LAK on r2SCAN geometries run on low-density amorphous structure of InGaZnO₄ at 5.24 grams per cubic centimetre, O atom (bonded to 3 Ga at 1.85 to 1.86 Å), defect-free, quenched sample 3 (remark: such values missed their lab check; a learned potential made the glass) finished: NQCC C_Q for ¹⁷O = 4.90 MHz